Calculated properties

At the PBE level, monoclinic Sn2GeSi (Pm) (-3% strain along the [001] axis, no transverse cell relaxation) shows a total energy per atom referenced to zero strain of 9.583 meV/atom and a uniaxial tensile stress (negative in compression) of -3.469 GPa.

At the PET-OMAD-S (machine-learned potential) level, 10H-SiC (P3m1) (uniaxially strained by +1% along [1-100]) shows a total energy per atom referenced to zero strain of 1.422 meV/atom and a uniaxial tensile stress (negative in compression) of 4.388 GPa.

At the SevenNet-0 (machine-learned potential) level, Ti3Ta3C4Si2 (P3m1) (+4.5% biaxial strain in the (10-10) plane) shows a total energy per atom referenced to zero strain of 46.06 meV/atom and a mean in-plane stress σ∥ (positive = tensile) of 12.92 GPa.

According to PBEsol, TaNb2VO10 (Amm2) (+1% biaxial strain in the (100) plane) has a total energy per atom referenced to zero strain of 1.888 meV/atom and a mean in-plane stress σ∥ (positive = tensile) of 2.088 GPa.

According to PBE, monoclinic InCu7O4 (P2/m) (uniaxially strained by -1.5% along [001]) has a total energy per atom referenced to zero strain of 0.368 meV/atom and a uniaxial tensile stress (negative in compression) of -0.545 GPa.

According to PET-OMat-S (machine-learned potential), Li16Nb2N8O (R-3) (+1.5% biaxial strain in the (11-20) plane) has a total energy per atom referenced to zero strain of 2.202 meV/atom and a mean in-plane stress σ∥ (positive = tensile) of 2.345 GPa.

At the LDA level, rhombohedral Zn3InAlO6 (R3m) ((0001) biaxial strain, ε = +2%) shows a total energy per atom referenced to zero strain of 7.372 meV/atom and a mean in-plane stress σ∥ (positive = tensile) of 5.118 GPa.

According to PBE, tetragonal GeSi5 (I-4m2) ((001) biaxial strain, ε = -2.25%) has a total energy per atom referenced to zero strain of 11.14 meV/atom and a mean in-plane stress σ∥ (positive = tensile) of -3.870 GPa.